compound; space group; case; functional; remark; result
the gas-phase dissociative electron attachment e⁻ + SiOI → SiI⁻ + O; -; -; CCSD(T)//ωB97X-D3(BJ); not checked against measurements; thermochemical threshold energy at 0 K 4.09 eV
Σ11 (77-1)/(-5-57)[1-10] asymmetric tilt grain boundary in fcc Cu; -; -; LAK + Landauer transport; "the same calculation in r2SCAN missed its lab check; a lower structure may exist; may depend on the cell's size"; "specific resistance 0.192 fΩ m²; mean electron reflection probability (incident from the (77-1) grain) 19.9 %; mean electron reflection probability (incident from the (-5-57) grain) 16.1 %; Landauer conductance per area 0.9358 ×10¹⁵ S/m²"
a bilayer of WSSe (Se-W-S from the bottom) on MoSe2 midway between AbA BcB and AbA CaC stacking; -; sites lettered from the bottom, anions in capitals, strained to a common lattice; rev-vdW-DF2; "not checked against measurements; sensitive to the choice of valence shells"; "energy relative to AbA BcB stacking 14.92 meV per unit cell; interlayer spacing between the facing atomic planes 3.314 Å"
Si(110):H; -; "reaction SiH4(g) + H* → SiH3* + H2(g) (exchange with a surface group; the molecule's Si atom gives one of its own H atoms to the leaving group, and takes the surface's) at a surface Si atom, lateral cell area of 1.25 nm²"; r2SCAN+rVV10; not checked against measurements; "adsorption energy before reaction (negative if bound) -0.13 eV; reaction energy (from the separated reactants to the separated products) -0.07 eV; reaction energy (from the separated reactants to the adsorbed products, before desorption) -0.09 eV; desorption energy of the gaseous product 0.01 eV"
InGaZnO4 with an amorphous structure; -; "In atom (with a share of the trapped electrons; neighbours O at 2.03, 2.13, 2.44 and 2.56 Å; nearest metal In at 2.98 Å; 3.06 Å from the defect) at interstitial H (charge -1; as a hydroxyl; nearest metals Zn at 2.4 Å, Zn at 2.4 Å, Zn at 2.4 Å, Zn at 2.9 Å and Zn at 3.0 Å)"; HSE06 ΔSCF on r2SCAN geometries; "not checked against measurements; a learned potential made the glass; metals trap two of the electrons, and in HSE06 such forms are almost never as stable as charge +1; includes a lasting rearrangement of the glass; without the cell's charged background, about 0.2 eV higher per unit of positive charge"; core-level In 3d binding-energy shift (relative to its element's mean in the defect-free film) -0.68 eV
zinc-blende AlAs; F-43m; Be on Al's site, charge -1, no free-carrier scattering; PBEsol (partly with r2SCAN force constants) + T-matrix and Boltzmann transport; "the same calculation in r2SCAN missed its lab check on dopants that give free carriers; the defect's scattering is probably a little low"; "threshold defect concentration (lowering the lattice thermal conductivity at 300 K by 10%) 4.2e+19 cm⁻³; threshold defect concentration (lowering the lattice thermal conductivity at 300 K by 50%) 7.2e+20 cm⁻³"
Gd-doped antipolar orthorhombic Pbca Hf0.5Zr0.5O2 with 6.25% Gd on the cation sites and 1.56% charge-compensating O vacancies on the O sites; -; epitaxially strained to the (111) plane of the polar phase at -2% biaxial strain, in its own lowest-energy orientation, single Hf15Zr15Gd2O63 SQS; HSE06 on r2SCAN+rVV10 geometries; "not checked against measurements; 4f levels left out"; "highest filled level relative to the polar Pca21 film's (aligned at the anions) -0.08 eV; lowest empty level relative to the polar Pca21 film's (aligned at the anions) -0.03 eV"
surface reaction CF3C(O)CCO_ads → CC(CF3)O_ads + CO_ads over Ir(211); -; -; rev-vdW-DF2; this method missed its lab check; activation barrier from the adsorbed reactant 0.70 eV